Computed values

compound  symmetry  case  theory  remark  substitutional energy [eV]
Tl2ZnSnSe4  I-42m  Cd(Zn) center, 1 in 4  LDA  doubtful: it includes the strain energy of another functional's geometry  0.2
BaLa2ZnS5  I4/mcm  Y(La) center, 1 in 8  PET-OMat-S (machine-learned potential)  -  0.5
Zr3AlC2 MAX phase  -  Ge(C) center, 1 in 12  r2SCAN  -  2.7
Pt2In3  P-3m1  As substituting for Pt, 1 in 12  r2SCAN+SOC  doubtful  2.1
K2CaSnO4  P2/m  F substituting for O (next to 1 Ca and 2 Sn), 1 in 16  SevenNet-0 (machine-learned potential)  -  -1.2
In4Ga4P3As5  Pm  Si(As) center (site 3 of 5), 1 in 10  LDA  doubtful: it includes the strain energy of another functional's geometry  1.3
InGaS2Se  Cm  Br substituting for S (next to 1 Ga and 2 In), 1 in 12  r2SCAN  -  1.5
Rh7Pd  Fm-3m  Ag(Pd) center, 1 in 4  r2SCAN  -  0.9
CrB-type NiB  -  S(B) center, 1 in 12  HSE06  -  2.9
Au2Ag3In2  C2/m  Pd(Ag) center (next to 5 Ag, 4 Au and 3 In), 1 in 12  PBEsol  -  -0.5
YPd9In2  P4/mmm  Ag(Pd) center (site 4 of 4), 1 in 18  r2SCAN+rVV10  doubtful: it includes the strain energy of another functional's geometry  0.2
TaNbAsP  Cc  Pb(As) center (site 1 of 2), 1 in 8  r2SCAN  -  3.4
CuTi2Sb3  P-4m2  Ge(Sb) center (5-fold site), 1 in 12  r2SCAN+SOC  doubtful: it includes the strain energy of another functional's geometry  0.6
V6GeSb  Pm-3  P substituting for Sb, 1 in 4  PBEsol  -  -1.9
Lu3ScO6  R-3  Cd(Sc) center (site 1 of 2), 1 in 4  r2SCAN  -  8.7
Ge3Si  Pmma  As(Ge) center (site 1 of 3), 1 in 24  PET-MAD-S 1.6 (machine-learned potential)  -  0.4
Na2H4NiSe2O10  P-1  N substituting for O (site 4 of 5), 1 in 20  HSE06  -  4.8
La3SbO3  P-1  Si(Sb) center, 1 in 4  HSE06  doubtful: it includes the strain energy of another functional's geometry  2.2
HfNi2Si2  I4/mmm  Al(Ni) center, 1 in 10  SevenNet-l3i5 (machine-learned potential)  -  1.2
MgCd3SeTe3  Amm2  As(Se) center, 1 in 4  PET-OMAD-S (machine-learned potential)  -  1.4
PbSnSSe  P2/m  In substituting for Pb (next to 4 S and 2 Se), 1 in 8  PET-MAD-S 1.6 (machine-learned potential)  -  0.2
InGa2P2As  Pmm2  Si(As) center (next to 4 Ga), 1 in 4  SCAN+rVV10  doubtful: it includes the strain energy of another functional's geometry  1.6
mullite-type Bi2Al4O9  -  Ge(O) center (site 3 of 4), 1 in 18  HSE06  doubtful: it includes the strain energy of another functional's geometry  9.6
TiPt4S3Se7  P3m1  As(S) center (site 1 of 3), 1 in 9  rVV10  -  0.5